Formula & Space group & Case & Functional & Result & lab value \\
\hline
Cu₂Hf₂GeSiAs₂ & No. 115 & - & DFT-HSE06 & electronic DOS in a window of about ±0.2 eV centered on the Fermi energy 0.116 states/eV per atom & - \\
Cu₃Pt & No. 221 & +2% biaxial strain parallel to (110) & DFT (LDA) & electronic DOS in a window of about ±0.2 eV centered on the Fermi energy 0.448 states/eV per atom & - \\
AgPt₂Ir₃ & No. 8 & - & DFT (LDA) & electronic DOS in a window of about ±0.2 eV centered on the Fermi energy 1.155 states/eV per atom & - \\
Sc4TaP5 & Immm & - & r2SCAN-L & electronic DOS in a window of about ±0.2 eV centered on the Fermi energy 0.259 states/eV per atom & - \\
Hf2TaC2N & Imm2 & - & MS-PBEl & electronic DOS in a window of about ±0.2 eV centered on the Fermi energy 0.262 states/eV per atom & - \\
D019 GaFe₃ & No. 194 & - & AM05 & electronic DOS in a window of about ±0.2 eV centered on the Fermi energy 0.644 states/eV per atom; spin polarization near EF -9.80 %; maximum site-projected spin moment 2.193 μB & GaFe3 (Fm-3m): ordered moment 2.18 μB (for Fe, 298 K, site D) \\
SnAu₄Ag & No. 216 & - & DFT-PBEsol & electronic DOS in a window of about ±0.2 eV centered on the Fermi energy 0.561 states/eV per atom & - \\
W2FeB2 & P4/mbm & - & DFT (LDA) & electronic DOS in a window of about ±0.2 eV centered on the Fermi energy 0.557 states/eV per atom; spin polarization near EF -47.36 %; maximum site-projected spin moment 1.387 μB & - \\
AlMn & No. 221 & +0.5% biaxial strain parallel to (110) & DFT-r2SCAN & electronic DOS in a window of about ±0.2 eV centered on the Fermi energy 0.511 states/eV per atom; average electron speed at the Fermi level 5.599 10⁵ m/s; spin polarization near EF -39.42 %; maximum site-projected spin moment 3.345 μB; ΔE vs. the undeformed cell 0.629 meV/atom; average in-plane stress (tensile positive) 1.253 GPa & unstrained AlMn (τ, P4/mmm): ordered moment 1.94 μB (for Mn) \\
CoAu₂MgC & No. 123 & at the lattice parameters of MgRh₂CoC & MS2 & electronic DOS in a window of about ±0.2 eV centered on the Fermi energy 0.384 states/eV per atom; spin polarization near EF -58.87 %; maximum site-projected spin moment 1.254 μB & - \\
PtTiSe₂Te₂ & No. 156 & - & DFT (LDA) & electronic DOS in a window of about ±0.2 eV centered on the Fermi energy 0.392 states/eV per atom & - \\
Ni₃N₂ & No. 167 & - & DFT-r2SCAN & electronic DOS in a window of about ±0.2 eV centered on the Fermi energy 1.047 states/eV per atom & - \\
NiBaS₃ & No. 194 & - & DFT-PBEsol & electronic DOS in a window of about ±0.2 eV centered on the Fermi energy 0.334 states/eV per atom & - \\
Co₆Hf₂C & No. 225 & ferromagnetic & HLE17 & electronic DOS in a window of about ±0.2 eV centered on the Fermi energy 0.459 states/eV per atom; spin polarization near EF -74.47 %; maximum site-projected spin moment 0.457 μB & - \\
AgLaMgSi₂ & No. 119 & - & DFT-PBEsol & electronic DOS in a window of about ±0.2 eV centered on the Fermi energy 0.475 states/eV per atom & - \\
OsReO6 & - & sheet & DFT-r2SCAN & electronic DOS in a window of about ±0.2 eV centered on the Fermi energy 0.273 states/eV per atom; spin polarization near EF 26.31 %; maximum site-projected spin moment 0.677 μB & - \\